Calculated properties

Formula  Symmetry  Theory  Remark  Result
gamma-brass Ir2Zn11  -  rev-vdW-DF2  not checked against measurements  enthalpy of formation at 298 K (harmonic approximation) -0.180 eV atom⁻¹
tetragonal AlPt3  P4/mbm, no. 127  RPBE//rev-vdW-DF2  -  enthalpy of formation at 298 K (harmonic approximation) -0.689 eV atom⁻¹
Br5Nb  Pnma, no. 62  optB88-vdW//rev-vdW-DF2  not checked against measurements  enthalpy of formation at 298 K from solid Nb and Br2 gas at 1 bar (harmonic approximation) -1.202 eV atom⁻¹
FeSi-type AlPt  -  optB88-vdW//rev-vdW-DF2  -  enthalpy of formation at 298 K (harmonic approximation) -1.051 eV atom⁻¹
zinc-blende AlP  -  r²SCAN+rVV10//rev-vdW-DF2  not checked against measurements; has imaginary modes  enthalpy of formation at 298 K from solid Al and black phosphorus (harmonic approximation) -0.730 eV atom⁻¹
Cl10Sc7  C2/m, no. 12  RPBE//rev-vdW-DF2  not checked against measurements; has imaginary modes; open d shells are described poorly without a U  enthalpy of formation at 298 K from solid Sc and Cl2 gas at 1 bar (harmonic approximation) -1.625 eV atom⁻¹
fcc HRh  -  r²SCAN+rVV10//rev-vdW-DF2  not checked against measurements  enthalpy of formation at 298 K from solid Rh and H2 gas at 1 bar (harmonic approximation) -0.004 eV atom⁻¹
Zr3P  P42/n  r²SCAN+rVV10//rev-vdW-DF2  not checked against measurements  enthalpy of formation at 298 K from solid Zr and black phosphorus (harmonic approximation) -0.973 eV atom⁻¹